Formula	Symmetry	System	Theory	Remark	Result
V5Al	Cmmm	(100) face, slab thickness = 8.6 Å	LDA	doubtful: it includes the strain energy of another functional's geometry	surface energy per unit area 2.6 J/m2
NbW2Mo	F-43m	(110) face, slab thickness = 6.7 Å	HSE12	-	calculated VBM–CBM gap 0.0 eV